{"compound": "Ga3Zn4CuY2", "space_group": "P-4m2", "system": "+2% biaxial strain in the (100) plane, other dimensions held", "method": "r2SCAN", "density of electronic states g(E) within roughly 0.2 eV on either side of the Fermi level [states/eV per atom]": 0.332, "E_strain [meV/atom]": 9.262, "mean in-plane stress σ∥ (positive = tensile) [GPa]": 3.969}
{"compound": "Nb6MoRh", "space_group": "Pmmm", "method": "r2SCAN", "remark": "doubtful: the k-mesh, or the interpolation on it, may be too coarse", "density of electronic states g(E) within roughly 0.2 eV on either side of the Fermi level [states/eV per atom]": 0.583}
{"compound": "Nb5Mn", "space_group": "P4/mmm", "method": "LDA", "density of electronic states g(E) within roughly 0.2 eV on either side of the Fermi level [states/eV per atom]": 0.959}
{"compound": "CrTi2ZrN4", "space_group": "R3m", "method": "PBEsol", "density of electronic states g(E) within roughly 0.2 eV on either side of the Fermi level [states/eV per atom]": 0.336, "spin polarization around the Fermi energy [%]": -18.45, "max. atomic spin moment ms [Bohr magnetons]": 2.122}
{"compound": "Mn4NiC2As", "space_group": "P-6m2", "method": "LDA", "density of electronic states g(E) within roughly 0.2 eV on either side of the Fermi level [states/eV per atom]": 0.836, "spin polarization around the Fermi energy [%]": 1.35, "max. atomic spin moment ms [Bohr magnetons]": 1.866}
{"compound": "HfYGe", "space_group": "P4/nmm", "system": "on the lattice of YTiGe", "method": "PBEsol", "density of electronic states g(E) within roughly 0.2 eV on either side of the Fermi level [states/eV per atom]": 0.840, "G_VRH [GPa]": 53.20, "Hill Young's modulus EH [GPa]": 140.0, "c11 [GPa]": 172.6, "c12 [GPa]": 116.8, "c13 [GPa]": 77.29}
{"compound": "Zr2S3Se", "space_group": "Fmm2", "system": "at 12 GPa", "method": "optB86b-vdW", "density of electronic states g(E) within roughly 0.2 eV on either side of the Fermi level [states/eV per atom]": 0.424}
{"compound": "CoTa5Si2", "space_group": "P-4m2", "method": "HSE06", "density of electronic states g(E) within roughly 0.2 eV on either side of the Fermi level [states/eV per atom]": 0.486, "G_VRH [GPa]": 75.38, "Hill Young's modulus EH [GPa]": 202.3, "c11 [GPa]": 384.6, "c12 [GPa]": 123.4, "c13 [GPa]": 111.3}
{"compound": "ZnIrCa2C", "space_group": "P4/mmm", "system": "at 10 GPa", "method": "HSE06", "density of electronic states g(E) within roughly 0.2 eV on either side of the Fermi level [states/eV per atom]": 0.321}
{"compound": "titanium monoselenide", "space_group": "Pnma", "system": "+1.6% uniaxial strain along [001]", "method": "r2SCAN+rVV10", "density of electronic states g(E) within roughly 0.2 eV on either side of the Fermi level [states/eV per atom]": 0.530}
{"compound": "Co3MnSc2", "space_group": "P-3m1", "method": "mBEEF", "density of electronic states g(E) within roughly 0.2 eV on either side of the Fermi level [states/eV per atom]": 0.485, "spin polarization around the Fermi energy [%]": -7.69, "max. atomic spin moment ms [Bohr magnetons]": 3.474}
{"compound": "Al4CuNi", "space_group": "P3m1", "system": "-3% biaxial strain in the (10-10) plane, other dimensions held", "method": "PBEsol", "density of electronic states g(E) within roughly 0.2 eV on either side of the Fermi level [states/eV per atom]": 0.322, "mean in-plane stress σ∥ (positive = tensile) [GPa]": -9.694}
{"compound": "HgNi7", "space_group": "Fm-3m", "method": "TM", "density of electronic states g(E) within roughly 0.2 eV on either side of the Fermi level [states/eV per atom]": 1.244, "spin polarization around the Fermi energy [%]": -72.83, "max. atomic spin moment ms [Bohr magnetons]": 0.677}
{"compound": "MoSe2", "space_group": "P21/m", "method": "LDA", "remark": "doubtful", "density of electronic states g(E) within roughly 0.2 eV on either side of the Fermi level [states/eV per atom]": 0.233}
{"compound": "Zr6C3N", "space_group": "C2", "method": "r2SCAN+SOC", "density of electronic states g(E) within roughly 0.2 eV on either side of the Fermi level [states/eV per atom]": 0.438}
{"compound": "Fe2PtCoNi4", "space_group": "P4/mmm", "method": "HISS", "density of electronic states g(E) within roughly 0.2 eV on either side of the Fermi level [states/eV per atom]": 0.226, "spin polarization around the Fermi energy [%]": -36.05, "max. atomic spin moment ms [Bohr magnetons]": 3.599}
{"compound": "Pt2Ta3ZrGe4", "space_group": "Cm", "system": "-1% uniaxial strain along [001]", "method": "r2SCAN", "density of electronic states g(E) within roughly 0.2 eV on either side of the Fermi level [states/eV per atom]": 0.352, "E_strain [meV/atom]": 0.671, "σ_uniaxial (tensile > 0) [GPa]": -1.232}
{"compound": "Ti4O5", "space_group": "I4/m", "system": "-2% biaxial strain in the (001) plane", "method": "r2SCAN", "remark": "doubtful", "density of electronic states g(E) within roughly 0.2 eV on either side of the Fermi level [states/eV per atom]": 0.373, "E_strain [meV/atom]": 13.20}
{"compound": "TiRh4In3", "space_group": "I4/mmm", "method": "LAK", "density of electronic states g(E) within roughly 0.2 eV on either side of the Fermi level [states/eV per atom]": 0.414}
{"compound": "SnRh6Cr", "space_group": "P4/mmm", "method": "BLYP+SOC", "density of electronic states g(E) within roughly 0.2 eV on either side of the Fermi level [states/eV per atom]": 0.773, "max. atomic spin moment ms [Bohr magnetons]": 1.148, "magnitude of the largest atomic orbital magnetic moment [Bohr magnetons]": 0.018}
{"compound": "Fe3NiO6", "space_group": "Cmmm", "system": "-1.5% uniaxial strain along [001]", "method": "PBEsol", "density of electronic states g(E) within roughly 0.2 eV on either side of the Fermi level [states/eV per atom]": 0.758, "spin polarization around the Fermi energy [%]": -10.13, "max. atomic spin moment ms [Bohr magnetons]": 2.029}
{"compound": "Nb2MoIr", "space_group": "P4/mmm", "method": "PBEsol", "density of electronic states g(E) within roughly 0.2 eV on either side of the Fermi level [states/eV per atom]": 0.732, "mean Fermi velocity ⟨vF⟩ [10⁵ m/s]": 4.120}
{"compound": "GaPtMo", "space_group": "Cmmm", "method": "r2SCAN+SOC", "density of electronic states g(E) within roughly 0.2 eV on either side of the Fermi level [states/eV per atom]": 0.542}
{"compound": "Ta2LaGe2", "space_group": "I4/mmm", "system": "+1.5% biaxial strain in the (100) plane", "method": "HSE06", "density of electronic states g(E) within roughly 0.2 eV on either side of the Fermi level [states/eV per atom]": 0.234}
{"compound": "Sn3Pd2Ni2", "space_group": "Amm2", "method": "r2SCAN", "density of electronic states g(E) within roughly 0.2 eV on either side of the Fermi level [states/eV per atom]": 0.482}
{"compound": "Ta4Rh", "space_group": "I4/m", "system": "+3% biaxial strain in the (001) plane, other dimensions held", "method": "r2SCAN", "density of electronic states g(E) within roughly 0.2 eV on either side of the Fermi level [states/eV per atom]": 0.769, "mean in-plane stress σ∥ (positive = tensile) [GPa]": 12.96}
{"compound": "Rh5Hf", "space_group": "Cmmm", "system": "at 8 GPa", "method": "LDA", "density of electronic states g(E) within roughly 0.2 eV on either side of the Fermi level [states/eV per atom]": 1.110}
{"compound": "Ca2LiIn3Al4", "space_group": "P-4m2", "method": "r2SCAN+rVV10", "remark": "doubtful", "density of electronic states g(E) within roughly 0.2 eV on either side of the Fermi level [states/eV per atom]": 0.196}
{"compound": "Nb3TaTi", "space_group": "Fmm2", "system": "on the lattice of TiTaW3", "method": "PBEsol", "density of electronic states g(E) within roughly 0.2 eV on either side of the Fermi level [states/eV per atom]": 1.468}
{"compound": "PdPtFe4", "space_group": "F-43m", "system": "+1% uniaxial strain along [001]", "method": "PBEsol", "density of electronic states g(E) within roughly 0.2 eV on either side of the Fermi level [states/eV per atom]": 0.736, "spin polarization around the Fermi energy [%]": -5.82, "max. atomic spin moment ms [Bohr magnetons]": 2.270, "magnetocrystalline anisotropy K per atom (K > 0 for an easy axis) [meV/atom]": 0.050, "magnetocrystalline anisotropy constant K (K > 0 for an easy axis) [MJ/m³]": 0.656, "atomic orbital magnetic moment (most magnetic element) [Bohr magnetons]": 0.036}
{"compound": "AlCr2N", "space_group": "P6_3/mmc", "method": "PBEsol", "density of electronic states g(E) within roughly 0.2 eV on either side of the Fermi level [states/eV per atom]": 0.881, "spin polarization around the Fermi energy [%]": -9.08, "G_VRH [GPa]": 96.25, "Hill Young's modulus EH [GPa]": 246.9, "c11 [GPa]": 296.9, "c12 [GPa]": 73.85}
{"compound": "Au2Mg2SrSi2", "space_group": "R-3m", "method": "PBEsol", "density of electronic states g(E) within roughly 0.2 eV on either side of the Fermi level [states/eV per atom]": 0.209}